DFT results

Ca₂O [R3̄m] by PBE+D3(BJ) → density of states within about 0.2 eV of the Fermi level 0.388 states/eV per atom, mean Fermi velocity 2.246 10⁵ m/s
CuMnTe₂ [R3̄m] by LAK → density of states within about 0.2 eV of the Fermi level 0.270 states/eV per atom, mean Fermi velocity 8.137 10⁵ m/s, spin polarisation near the Fermi level 79.38 %, largest spin moment on one atom 4.173 μB
cubic Laves phase CaPd₂ by DFT-LDA → density of states within about 0.2 eV of the Fermi level 0.569 states/eV per atom
ZrTi₃NbN₅ [I4mm], (001) in-plane biaxial strain of +1.5% by DFT (PBE) → density of states within about 0.2 eV of the Fermi level 0.450 states/eV per atom, energy relative to the unstrained cell 8.682 meV/atom, mean in-plane stress, positive in tension 8.710 GPa
ZrIr₃B₂ [P6/mmm] by DFT (PBEsol) → density of states within about 0.2 eV of the Fermi level 0.381 states/eV per atom
TaNb₂B₂ [P4/mbm], +4.5% biaxial strain parallel to (001), zero out-of-plane strain by DFT (PBE) → density of states within about 0.2 eV of the Fermi level 0.341 states/eV per atom, energy relative to the unstrained cell 88.39 meV/atom, mean in-plane stress, positive in tension 22.40 GPa
ω-Ti, +3% biaxial strain parallel to (101̄0), zero out-of-plane strain by DFT-LDA → density of states within about 0.2 eV of the Fermi level 1.086 states/eV per atom
ScInSn [F4̄3m], same cell size and shape as ScAuSn by LDA (VWN) → density of states within about 0.2 eV of the Fermi level 0.827 states/eV per atom, mean Fermi velocity 4.121 10⁵ m/s